Calculated properties

Ba2TaO5 (P21, monoclinic) / r²SCAN / formation energy from the elements: -3.03 eV per atom